Simulation summary

RPBE//rev-vdW-DF2 gives cyclo[CCCH2CH2CH(O)CH](ads) → CCH2CH2CH(O)CHC(ads) on Ru(0001) a reaction barrier measured from the adsorbed reactant of 0.36 eV.
r2SCAN+rVV10 gives an Al atom (bonded to Cl) of gaseous aluminium monochloride (AlCl) (free molecule) a length of the Al–Cl bond of 2.14 angstrom.
hybrid DFT (HSE06) gives F on Se's site in free-standing monolayer 1T-HfSe2 (remark: depends on the cell's size; not checked against measurements) a ΔHf(q = 0) vs F2 gas and solid Se of -1.90 eV.
B3LYP-D4/C-PCM gives the transition state in the aqueous cleavage of the In-O bond of In(OH)2(H2O)-OSi(OH)3 (a cluster model of a silicate of In) by OH⁻ (3 further explicit waters, etchant at 1 mol/L, hydrolysis; at this point: In-O breaks) a distance between the central In and the leaving O of 2.933 angstrom and a modulus of the imaginary frequency ωi of 46 1/cm.
CCSD(T)//ωB97X-D3(BJ) predicts that the gas-phase dissociative ionization e⁻ + Me2C=CH2 → CH3C(CH2)2⁺ + H + 2 e⁻ (parent molecule: isobutene) has a 0 K thermochemical limit for the reaction of 11.64 eV.
rev-vdW-DF2 predicts that CH3N(C)CHCH2N(CH2)CH2 on Al/Co-terminated CoAl(110) has a net Bader charge of the adsorbate of -1.61 e, a work function change upon adsorption at one adsorbate per 0.91 nm² of -1.38 eV and an upper end of the adsorbate's harmonic vibrational spectrum of 3031 1/cm.
binary-encounter-Bethe (BEB) theory on Hartree-Fock orbitals with an ωB97M-V threshold gives gaseous CrO2H2 (name: dihydridodioxochromium) (remark: not checked against measurements; its ionization threshold is unsure; Hartree-Fock's electronic state may differ from DFT's) a peak total electron-impact ionisation cross-section of 6.28 Å² and an electron energy E_max at peak ionization cross section of 97 eV.
r2SCAN+rVV10 gives the removal of one surface atom as InF3(g) on clean InP(110) surface after uptake of 16.3 F atoms/nm² (1.47 nm² surface cell) (remark: not checked against measurements; a rebuilt layer, which a real surface needn't reach; an upper bound) a minimum removal energy over the sites sampled, any ligands coming from the surface of 3.87 eV.
harmonic transition-state theory on optB88-vdW//rev-vdW-DF2 predicts that splitting of surface-bound CoO(acac) into CoO* and acac* at Co(0001) (acac: acetylacetonate) (remark: the same calculation in rev-vdW-DF2 missed its lab check on barriers; the saddle has no imaginary mode on a rigid slab) has a log10 k_fwd (s⁻¹) at 200 °C of 2.4, a log10 k_fwd (s⁻¹) at 300 °C of 3.9, a log10 k_fwd (s⁻¹) at 400 °C of 5.0 and a log10 kb (s⁻¹ per site, unit coverages) at 300 °C of 9.6.
HSE06 ΔSCF predicts that an O atom (bonded to 3 Si at 1.76 to 1.85 Å; 1.8 Å from the defect's centre; 4.3 Å into the amorphous SiO2 from the interface) at a Si dangling bond (backed by three O) (charge +1; 3.4 Å into the amorphous SiO2 from the interface) in a stack of SiO2-covered Si(001) (remark: atoms' shifts narrowly missed their lab check; one small model of the interface) has an O 1s core-level shift relative to the same atom in the defect-free structure of 2.76 eV.
DFT (r2SCAN) gives an In atom (bonded to 6 O; to 4 O without the defect; 3.13 Å from the defect) at an O vacancy (charge +2; the missing O was bonded to 1 In, 1 Ga and 1 Zn; nearest metals Zn at 2.3 Å, Ga at 2.7 Å, In at 3.0 Å, In at 3.1 Å and Ga at 3.4 Å) in a-In–Ga–Zn–O with cation ratio In:Ga:Zn = 2:1:2 (remark: such values missed their lab check, which had only other elements; a learned potential made the glass) a C_Q(¹¹⁵In) of -197 MHz and a quadrupolar asymmetry parameter ηQ of 0.47.
DFT (r2SCAN) predicts that an interstitial titanium atom in 4H-silicon carbide (total magnetization (μB): 1 for q = +3, 2 for q = +2) (remark: the carrier changes its orbital on the way; from an extrapolated curve; such barriers missed their lab check, and real ones can be far lower) has a classical barrier to electron trapping by the defect in charge state +3, from configuration-coordinate curves of 2.37 eV and a classical barrier for hole capture at charge state +2 (configuration-coordinate diagram) of 0.00 eV.